Calculated properties

Q: What does hybrid DFT (HSE06) give for a Si dangling bond (backed by two Si and one O) with As in place of the Si near the interface of Al2O3 on Si(001) (0.6 Å into the Si from interface 2, the lower (001) face of Si against Al2O3) (remark: one site in one model; this method missed its lab check)?
A: The A$_{iso}$(75As) of the atom with the highest spin population, q = -1 is 1.3 MHz.

Q: What does hybrid DFT (HSE06) give for a Ga vacancy with added 3 H near the interface of Al2O3 on As-terminated In0.5Ga0.5As(001) (5.4 Å into the In0.5Ga0.5As from interface 1, the upper As-terminated (001) face of In0.5Ga0.5As against Al2O3) (remark: one site in one model; this method missed its lab check)?
A: The A$_{iso}$(75As) of the atom with the highest spin population, q = +1 is 324.0 MHz.